Simulation summary

At the SevenNet-0 (machine-learned potential) level, YCuOTe (P4/nmm) shows a Voigt–Reuss–Hill shear modulus of 22.81 GPa, an isotropic Young's modulus in the Voigt–Reuss–Hill (VRH) scheme of 62.54 GPa, an elastic constant C11 of 139.2 GPa, an elastic constant C12 of 65.70 GPa, an elastic constant C13 of 56.14 GPa and an elastic constant C33 of 103.1 GPa.